Calculated properties

- ordered K0.5Na0.5LiSO4 (space group P212121): r²SCAN shifted to the HSE06 gap refractive index in the long-wavelength limit 1.52, electronic contribution to the dielectric constant 2.30, refractive index at 589 nm 1.53, optical anisotropy Δn in the long-wavelength limit 0.004, 589 nm birefringence 0.004, V-number 87